Simulation summary

At the r2SCAN level, Si migration by the vacancy mechanism in NbC (space group Fm-3m) (on C's site, paired with a vacancy of C, rich limits set by the pure elements or spontaneous vacancies, ignoring other compounds) (remark: this method missed its lab check; diffusion in real samples may be far faster) shows an activation energy for diffusion including vacancy formation in the niobium-rich limit of 2.39 eV and an activation energy for diffusion including vacancy formation in the carbon-rich limit of 2.45 eV. According to r2SCAN, a free-standing 1 nm diameter [0001] nanowire of Re (space group P63/mmc, hexagonal) (24-atom repeat unit, axial transport at 300 K) (remark: not checked against measurements) has a conductance in the ballistic limit of 9.22 G₀, a conductance per unit cross-section in the ballistic limit of 0.903 ×10¹⁵ S/m², a (G_bal/A)/(G_bal/A)_bulk of 0.598 and a fraction of bulk conductivity at the same constant scattering time of 0.405.